Calculated properties

Pt_Rh (site 2 of 4) in Ca₃Rh₈In (R3m, no. 160) (1 out of 32) was studied in optB88-vdW (remark: doubtful: it includes the strain energy of another functional's geometry), where its substitutional energy equals -0.94 eV.
A free-standing 2D crystal of bismuth telluride (R3m, no. 160) (layer number N = 1) was studied in r2SCAN+D3(BJ), where its effective mass of electrons equals 0.10 mₑ.
Within BEEF-vdW, neutral Hᵢ in Fe₁₃Ga₉ (C2/m, no. 12) (44-atom cell, Fe-rich growth conditions) (remark: doubtful: it includes the strain energy of another functional's geometry) is found to have an E_form of 0.70 eV.
Within ωB97X, neutral Ag_Ge in AgAlGeSe₄ (I4̄, no. 82) (periodic cell with 35 atoms) (remark: doubtful: a hybrid seldom loses a moment, so this one has probably kept a false state from its start) is found to have a calculated largest spacing between adjacent energy levels near the Fermi level of 2.920 eV, a calculated electronic gap between occupied and empty levels of 0.000 eV, a net spin magnetization integrated over the cell of 0.000 μ_B and a maximum site-projected spin moment of 0.000 μ_B. In the lab, undoped AgAlGeSe4 (phase not stated) shows a band gap of 2.02 eV.